DFT results

GaCd2SbO6 (space group #146)
functional: DFT (r2SCAN)
convex hull distance ΔE_hull: 35 meV atom⁻¹
cohesive energy (E_coh): 4.05 eV atom⁻¹
calculated density: 7.47 g/cc
spin-orbit-corrected formation energy per atom: -1.587 eV atom⁻¹

Sr3SeO6 (space group #14)
functional: DFT (r2SCAN)
convex hull distance ΔE_hull: 26 meV atom⁻¹
cohesive energy (E_coh): 4.79 eV atom⁻¹
calculated density: 5.25 g/cc